Computed values

Within RPBE//rev-vdW-DF2, RhCl(PF3)2(a) + Al(CH3)2(a) → Al(CH3)2Cl(a) + Rh(PF3)2(a) on a Rh(100) surface (remark: this method puts whole depositions too far uphill; a bond is so stretched that an adsorbate may be little more than its pieces; a ligand is bound by another atom than usual) is found to have a reaction energy (each species adsorbed separately) of 0.14 eV. Within HISS, silicon-site magnesium neighboring silicon-site phosphorus (Mg_Si–P_Si) in low quartz (SiO2) (spin state with total moment 0 μB for defect charge +1 and 1 μB for defect charge 0, metastable form of the defect at charge 0) (remark: it has rearranged away from the named sites; a lower electronic state was found; one vibration describes it poorly; such barriers missed their lab check, and real ones can be far lower) is found to have a Marcus capture barrier (electron capture at charge +1) of 0.29 eV, a classical capture barrier from the configuration-coordinate curves (hole capture at charge 0) of 1.21 eV and a Marcus capture barrier (hole capture at charge 0) of 0.43 eV. single Nb adatom on a free-standing pristine 1T-PtS2 monolayer was studied in HSE06+rVV10 on r2SCAN+rVV10 geometries (remark: the same calculation in r2SCAN+rVV10 missed its lab check; at its deepest site the atom has taken the place of one Pt, which it pushed off), where its binding energy (at its deepest site, against the free atom, positive if bound) equals 6.32 eV. Within binary-encounter-Bethe (BEB) theory on Hartree-Fock orbitals with an ωB97M-V threshold, gaseous InCl2(NiPr2) (name: dichloro(diisopropylamido)indium) (remark: this method missed its lab check) is found to have a peak total electron-impact ionization cross section of 26.9 Å². One impact of a neutral 25 eV Cl atom on fluorine-terminated silicon (100) in the 2×1 reconstruction (one F at each end of every dimer) (perpendicular incidence, path 1.31 Å from one Si lying 2.5 Å below the top and 0.63 Å from a second Si lying 3.9 Å below the top, slab temperature 0 K, depths referenced to the highest host atom, positive downward) was studied in r2SCAN molecular dynamics (remark: one trajectory, not a mean), where its kinetic energy of the projectile (at 0.8 fs) equals 25.12 eV, its kinetic energy of the projectile (at 6.2 fs) equals 25.08 eV, its kinetic energy of the projectile (at 11.6 fs) equals 24.88 eV, its kinetic energy of the projectile (at 17 fs) equals 24.62 eV, its kinetic energy of the projectile (at 22.4 fs) equals 24.53 eV and its kinetic energy of the projectile (at 27.9 fs) equals 25.05 eV. An H atom (neighbours Ga at 1.58 Å (which has 3 O), Ga at 1.75 Å (3 O); nearest O at 2.37 and 2.58 Å) at an O vacancy holding one H (charge +1; as H on metal; the missing O was bonded to 3 Ga; nearest metals Ga at 1.5 Å, Ga at 1.9 Å, Ga at 3.4 Å, Ga at 3.6 Å and Ga at 3.6 Å) in amorphous In-Ga-O with In:Ga = 1:5 was studied in LAK on r2SCAN geometries (remark: such values missed their lab check, which had only other elements; a learned potential made the glass; includes a lasting rearrangement of the glass), where its quadrupole coupling C_Q of ²H equals 0.100 MHz and its field-gradient asymmetry η equals 0.20. gaseous MeOCH2CH2OMe (name: 1,2-dimethoxyethane) was studied in binary-encounter-Bethe (BEB) theory on G0W0 levels//ωB97X-D3(BJ) (remark: not checked against measurements), where its electron energy at the peak of the ionization cross section equals 81 eV. O_i near the HfO2/GaN(0001) interface (3.3 Å into the GaN from interface 1, the Ga face, (0001), of GaN against HfO2, bonded to 4 Ga at charge +2, bonded to 2 Ga + 1 N at charge 0, Fermi level at the VBM of GaN, against O2 molecules) was studied in HISS (remark: one site in one model; not checked against measurements), where its formation energy (charge 0) equals 1.61 eV. Within PBEsol ΔSCF on r2SCAN geometries, an N atom (bonded to 1 Al at 1.93 Å and 4 Ta at 2.16 to 2.37 Å; bonded to the added Al; 0.3 Å into the electrode from the electrode's outer plane) at Al on Ta's site (in the electrode's outer plane) in a stack of amorphous HfO2 between TaN(001) electrodes with 4.8 more O per nm² (remark: atoms' shifts narrowly missed their lab check; one small model of the interface; the stack has a lower, rebuilt form) is found to have a core-level N 1s binding-energy shift (relative to the same atom without the defect) of -0.44 eV, an initial-state part of the N 1s shift (relative to the same atom without the defect) of -0.58 eV and a final-state (screening) part of the N 1s shift (relative to the same atom without the defect) of 0.14 eV. Within HSE06 ΔSCF on r2SCAN+rVV10 geometries, an O atom (bonded to Ru) of intact adsorbed RuO4 on clean (110) surface of In0.5Ga0.5As (adsorbate coverage of 0.69 per nm²) (remark: not checked against measurements; the alloy is an ordered stand-in; a bond of the surface opens; less sure, as electrons probably drifted into a level that the hole pulls down) is found to have a core-level O 1s binding-energy shift (relative to O bonded to Ru in gaseous RuO4) of -3.34 eV. the gas-phase ligand exchange Co(acac)2 + SiH2Cl2 → Co(acac)Cl + SiH2ClOC(CH3)(CHC(CH3)(O)) (acac: acetylacetonate) was studied in ωB97X-D3(BJ), where its activation entropy at 298 K and 1 bar (from separated reactants, quartet path) equals -186.6 J/(mol K) and its zero-point contribution to the activation enthalpy (from separated reactants, quartet path) equals 5.8 kJ/mol. Gold at an interstitial site (Au_i) in cubic Al3InP4 in P-43m, #215 (chemically ordered alloy) was studied in DFT (r2SCAN), where its distance from the Au atom to its nearest neighbour, P (charge +1) equals 2.29 Å, its distance from the Au atom to its nearest neighbour, P (charge 0) equals 2.29 Å and its distance from the Au atom to its nearest neighbour, P (charge -1) equals 2.30 Å. Within optB88-vdW//rev-vdW-DF2, Ru(dmbd)(CO)3 adsorbed on Ru(10-15) precovered with 5.9 O per nm² (1.69 nm² cell, dmbd: 2,3-dimethylbutadiene) (remark: the same calculation in rev-vdW-DF2 missed its lab check on clean surfaces; it may split as it lands; the search may have missed a lower arrangement of the layer; it binds differently on the clean surface) is found to have a change in adsorption energy from the clean surface (positive if weaker) of 1.54 eV. The reaction H(g) + NH2* → NH* + H2(g) (abstraction by a radical) at a surface C atom at a step's edge on H-precovered 4H-SiC(0001) surface with bilayer steps, bare only where the reaction needs open sites (H on an adjacent C, 2.62 nm² surface cell) was studied in r2SCAN+rVV10 (remark: this method missed its lab check on barriers), where its activation barrier (from the adsorbed state) equals 0.09 eV, its transition-state energy (relative to the separated reactants) equals -0.06 eV, its reverse barrier (from the adsorbed products) equals 0.68 eV and its overall barrier (largest rise from any state to a later one, desorption included) equals 0.09 eV. Within harmonic transition-state theory on rev-vdW-DF2, the reaction Ir(MeCp)(chd)* → Ir(cyclo[C(CH2)CHCHCHCH])(chd)* + H* on Ir(211) precovered with 7.7 NH per nm² (1.82 nm² cell, chd: 1,3-cyclohexadiene) (remark: this method missed its lab check on clean surfaces' barriers; an adsorbate's ring lies on the surface, and has nearly left its metal; may be too fast, as any rise to the separated fragments isn't counted) is found to have a log10 of the forward rate constant in s⁻¹ (200 °C) of 3.5, a log10 of the forward rate constant in s⁻¹ (300 °C) of 5.1 and a log10 of the forward rate constant in s⁻¹ (400 °C) of 6.2. Within HSE06 (partly with r2SCAN force constants) + T-matrix, oxygen-site phosphorus (P_O) in wurtzite BeO (neutral charge state with 1 unpaired electron) (remark: not checked against measurements; leaves out scattering by the defect's spin or reorientation; the change in the bonds probably reaches beyond the atoms calculated; from a small supercell, whose images affect the defect strongly) is found to have a lowest resonant phonon-scattering frequency (sharp or broad, from the scattering phase shifts) of 5.5 THz.